DFT results

When trimethylgallium adsorbed on a full inhibitor layer of aniline (bound by aniline + OH* → C6H6N* + H2O; 4.2 per nm²), less one molecule per cell, on OH-terminated amorphous HfO2 (6.7 OH nm⁻²) (1.19 nm² supercell) is calculated with HSE06-D3(BJ)//r²SCAN+rVV10 (remark: not checked against measurements; one patch of a glass that a learned potential made), the non-dissociative adsorption energy (negative if bound) is -0.76 eV.